DFT results

Crystal; Case; Method; Remark; Result
V_O near the interface of orthorhombic HfO2 with its (100) face on amorphous SiO2; 5.8 Å into the orthorhombic HfO2 from interface 1, at a site bonded to 3 Hf; HSE06; one site in one model; "net spin moment (charge state +2) 0.00 μB; shortest distance across the vacancy, Hf-Hf (charge state +2) 3.82 Å"
interstitial H near the interface of amorphous Al2O3 on monolayer MoS2; 0.1 Å into the monolayer MoS2 from interface 2, bonded to 1 O at charge +1, bonded to 1 Al at charge -1; HSE06+D3(BJ); one site in one model; "net spin moment (charge state -1) 0.00 μB; length of the H atom's shortest bond, to Al (charge state -1) 1.612 Å; intrinsic atomic orbital (IAO) charge of the H atom (charge state -1) -0.28 e"
an O vacancy near the interface of Si2N2O on Si(001); 4.5 Å into the amorphous Si2N2O from interface 1, at a site bonded to 2 Si; HSE06; one site in one model; "net spin moment (charge state 0) 0.00 μB; shortest distance across the vacancy, Si-Si (charge state 0) 2.38 Å"
As on Ga's site with added H near the interface of Al2O3 on cation-terminated In0.5Ga0.5As(001); 0.6 Å into the In0.5Ga0.5As from interface 1, the upper cation-terminated (001) face of In0.5Ga0.5As against Al2O3; HSE06; "one site in one model; the passivant doesn't stay bonded at the defect"; "net spin moment (charge state +2) 1 μB; largest Hirshfeld spin of one atom, on As (charge state +2) 0.39 μB"
an O vacancy with added 2 F near the interface of SiO2 on the polar faces of 4H-SiC; 0.7 Å into the amorphous SiO2 from interface 2, the C face, (000-1), of 4H-SiC against SiO2; HSE06; "one site in one model; its depth differs with its charge"; "net spin moment (charge state -1) 1 μB; largest Hirshfeld spin of one atom, on C (charge state -1) 0.60 μB"
germanium dangling bond with three germanium neighbors after hydrogen addition, close to the interface of GeO2 with Ge(110); 0.9 Å into the Ge from interface 1; HSE06; one site in one model; net spin moment (charge state 0) 0.00 μB
V_O+NH near the interface of amorphous SiO2 on amorphous InGaZnO4; 2.2 Å into the amorphous InGaZnO4 from interface 1; HSE06; "one site in one model; the passivant doesn't stay bonded at the defect; the defect moves or rebonds away from this site"; "net spin moment (charge state +4) 2 μB; largest Hirshfeld spin of one atom, on N (charge state +4) 0.96 μB"
an extra Co atom in silicon-rich hydrogenated amorphous silicon nitride (SiN:H) with 13% H; charge -1, mean over cells' lowest sites; r2SCAN; the glass is a bond-switching model; net spin moment 1 μB
a Ga vacancy near the interface of SiO2 on GaN(1-100); 0.6 Å into the GaN from interface 2, at a site bonded to 3 N + 1 O; HSE06; one site in one model; "net spin moment (charge state 0) 1 μB; shortest distance across the vacancy, N-N (charge state 0) 1.34 Å; largest Hirshfeld spin of one atom, on N (charge state 0) 0.46 μB"
an O vacancy near the interface of SiO2 on relaxed Si0.75Ge0.25(001); 3.1 Å into the amorphous SiO2 from interface 1, at a site bonded to 2 Si; HSE06; one site in one model; "net spin moment (charge state 0) 0.00 μB; shortest distance across the vacancy, Si-Si (charge state 0) 2.47 Å"
C on Ga's site with added H near the interface of Si3N4 on the polar faces of GaN; 5.7 Å into the GaN from interface 1, the Ga face, (0001), of GaN against Si3N4; HSE06; "one site in one model; the passivant doesn't stay bonded at the defect"; net spin moment (charge state +2) 0.00 μB
indium-vacancy–hydrogen complex near the interface of an amorphous HfO2 film on amorphous In2O3; 0.8 Å into the amorphous In2O3 from interface 1; HSE06; one site in one model; "net spin moment (charge state -2) 0.00 μB; length of the H atom's shortest bond, to O (charge state -2) 0.971 Å; intrinsic atomic orbital (IAO) charge of the H atom (charge state -2) 0.41 e"
a Ga vacancy near the interface of HfO2 on GaAs(110); 3.3 Å into the GaAs from interface 2, the lower (110) face of GaAs against HfO2, at a site bonded to 4 As; HSE06; one site in one model; "net spin moment (charge state 0) 1 μB; shortest distance across the vacancy, As-As (charge state 0) 2.62 Å; largest Hirshfeld spin of one atom, on As (charge state 0) 0.45 μB"
regular Si-Si bond with added N near the interface of SiO2 on Si0.5Ge0.5(001) strained to Si; 1.6 Å into the Si0.5Ge0.5 from interface 1; HSE06; "one site in one model; the defect moves or rebonds away from this site"; "net spin moment (charge state +1) 0.00 μB; length of the N atom's shortest bond, to Si (charge state +1) 1.681 Å; intrinsic atomic orbital (IAO) charge of the N atom (charge state +1) -1.10 e"
one B atom on free-standing monolayer h-BN with a four-atom hole (one B and its three neighbours); at the transition state for passing through; rev-vdW-DF2 on r2SCAN+rVV10 geometries; "bonds of the sheet break open; changing places with one of the sheet's atoms may be far easier"; net spin moment 1 μB
oxygen-vacancy–hydrogen complex near the interface of an amorphous ZrO2 film on amorphous Al2O3; 0.6 Å into the amorphous ZrO2 from interface 1; HSE06; one site in one model; "net spin moment (charge state -1) 0.00 μB; length of the H atom's shortest bond, to Zr (charge state -1) 1.881 Å; intrinsic atomic orbital (IAO) charge of the H atom (charge state -1) -0.21 e"